With r2SCAN+U, we obtain for MnSnO(PO$_4$) (space group P$\bar{1}$, #2) a minimum P–O interatomic distance of 1.51 Å, a minimum Sn–O interatomic distance of 2.06 Å and a minimum Mn–O interatomic distance of 2.10 Å.
With r2SCAN meta-GGA, we obtain for CaTaNi10 (space group Pmmm) a Ni–Ni nearest-neighbor distance of 2.29 Å, a minimum Ta–Ni interatomic distance of 2.59 Å and a minimum Ca–Ni interatomic distance of 2.80 Å.
Calculations on AlTi$_3$S$_6$ (space group C2/c, #15) with r2SCAN meta-GGA yield a minimum Al–S interatomic distance of 2.39 Å and a minimum Ti–S interatomic distance of 2.39 Å.
With r2SCAN+rVV10, we obtain for Tl$_4$GaI$_5$ (space group I4, #79) a minimum Ga–I interatomic distance of 3.28 Å and a minimum Tl–I interatomic distance of 3.44 Å.
Calculations on Sr$_2$MnPt$_2$ (space group Immm, #71) with r2SCAN meta-GGA yield a minimum Mn–Pt interatomic distance of 2.64 Å and a minimum Sr–Pt interatomic distance of 3.21 Å.
With r2SCAN+U, we obtain for NaUF$_5$ (space group P2$_1$/c, #14) a minimum U–F interatomic distance of 2.13 Å and a minimum Na–F interatomic distance of 2.22 Å.
Calculations on CrVSe$_4$ (space group P2/m, #10) with r2SCAN+rVV10 yield a minimum V–Se interatomic distance of 2.48 Å and a minimum Cr–Se interatomic distance of 2.49 Å.
Calculations on C21H28Cl6O3 (space group P1) with r2SCAN+rVV10 yield a minimum H–O interatomic distance of 0.97 Å, a minimum C–H interatomic distance of 1.08 Å, a minimum C–O interatomic distance of 1.35 Å, a C–C nearest-neighbor distance of 1.38 Å and a minimum C–Cl interatomic distance of 1.77 Å.
With r2SCAN+rVV10, we obtain for Tl$_2$ErBr$_5$ (space group C2/c, #15) a minimum Er–Br interatomic distance of 2.71 Å and a minimum Tl–Br interatomic distance of 3.16 Å.
Calculations on Sc$_8$SbAs$_3$Te$_4$ (space group R$\bar{3}$m, #166) with r2SCAN meta-GGA yield a minimum Sc–As interatomic distance of 2.71 Å, a minimum Sc–Sb interatomic distance of 2.84 Å and a minimum Sc–Te interatomic distance of 2.92 Å.
With r2SCAN meta-GGA, we obtain for YFe$_6$Si$_6$ (space group P6/mmm, #191) a Si–Si nearest-neighbor distance of 2.35 Å, a minimum Fe–Si interatomic distance of 2.43 Å and a minimum Y–Si interatomic distance of 2.78 Å.
Calculations on Ag$_3$Au$_4$Al$_2$ (space group C2/m, #12) with r2SCAN meta-GGA yield a minimum Au–Al interatomic distance of 2.59 Å, a minimum Ag–Al interatomic distance of 2.79 Å and a minimum Ag–Au interatomic distance of 2.85 Å.
With r2SCAN meta-GGA, we obtain for Sr$_2$NbN$_3$ (space group Cmc2$_1$, #36) a minimum Nb–N interatomic distance of 1.93 Å and a minimum Sr–N interatomic distance of 2.53 Å.
With r2SCAN meta-GGA, we obtain for TlAsClF$_3$ (space group P$\bar{1}$, #2) a minimum As–F interatomic distance of 1.75 Å, a minimum As–Cl interatomic distance of 2.99 Å and a minimum Tl–F interatomic distance of 3.00 Å.
Calculations on MnAu3Te4 (space group P-43m) with r2SCAN+rVV10 yield a minimum Au–Te interatomic distance of 2.70 Å and a minimum Mn–Te interatomic distance of 2.89 Å.
With r2SCAN meta-GGA, we obtain for La$_2$Co$_5$Ni$_5$ (space group Pmmm, #47) a Co–Co nearest-neighbor distance of 2.38 Å, a minimum Co–Ni interatomic distance of 2.43 Å and a minimum La–Co interatomic distance of 2.88 Å.
With r2SCAN meta-GGA, we obtain for Sr2Zn4In3Sn (space group P-4m2) a minimum Zn–In interatomic distance of 2.64 Å, a minimum Zn–Sn interatomic distance of 2.80 Å and a minimum Sr–Zn interatomic distance of 3.49 Å.
With r2SCAN meta-GGA, we obtain for Ti$_2$WRh$_9$ (space group R3m, #160) a minimum Ti–Rh interatomic distance of 2.66 Å, a minimum W–Rh interatomic distance of 2.66 Å and a Rh–Rh nearest-neighbor distance of 2.68 Å.
With r2SCAN meta-GGA, we obtain for CaPt$_3$Si (space group I4mm, #107) a minimum Pt–Si interatomic distance of 2.25 Å and a minimum Ca–Pt interatomic distance of 2.98 Å.
Calculations on Sn$_2$TeAt$_2$ (space group R$\bar{3}$m, #166) with r2SCAN+rVV10 yield a minimum Sn–Te interatomic distance of 3.17 Å and a minimum Sn–At interatomic distance of 3.26 Å.
Calculations on TiGe (space group Pnma, #62) with r2SCAN meta-GGA yield a Ge–Ge nearest-neighbor distance of 2.57 Å and a minimum Ti–Ge interatomic distance of 2.57 Å.
Calculations on Ca$_3$CeNp$_2$P$_6$ (space group C2/m, #12) with r2SCAN meta-GGA yield a minimum Np–P interatomic distance of 2.81 Å, a minimum Ce–P interatomic distance of 2.85 Å and a minimum Ca–P interatomic distance of 2.95 Å.
Calculations on Ba$_3$Pd$_4$Cu$_4$ (space group I$\bar{4}$3m, #217) with r2SCAN meta-GGA yield a minimum Pd–Cu interatomic distance of 2.49 Å and a minimum Ba–Cu interatomic distance of 3.23 Å.
With r2SCAN meta-GGA, we obtain for CuNbO3 (space group P-1) a minimum Cu–O interatomic distance of 1.88 Å and a minimum Nb–O interatomic distance of 1.91 Å.